BaBiSe2F in P4/nmm by r2SCAN+rVV10 => average volume per atom 26.8 Å³/atom
rhombohedral rubidium germanium bromide in R3m, start: r²SCAN by G0W0 from r2SCAN => min. E$_{g}$^dir (G0W0, r2SCAN start) 1.87 eV, difference between the direct and fundamental band gaps (G0W0 from r2SCAN) 0.00 eV